{"compound": "PNF2", "space_group": "Cmc21", "method": "r2SCAN+rVV10", "upper limit of the phonon spectrum [cm^-1]": 1482, "maximum longitudinal phonon frequency at the Gamma point [cm^-1]": 1482, "DOS-weighted average phonon frequency ω_av [cm^-1]": 509, "Debye temperature θ_D from the average phonon frequency [K]": 976, "largest phonon band gap [cm^-1]": 298, "zero-point energy (ZPE) [meV/atom]": 94.6}